First-principles data

With RPBE at r2SCAN's lattice, we obtain for a F_{i} center in bixbyite In2O3 (q = -1, point group C3) an average distance between the defect F and its 3 neighbouring In atoms in a supercell of 80 lattice sites sampled at a single k-point of 2.230 Å.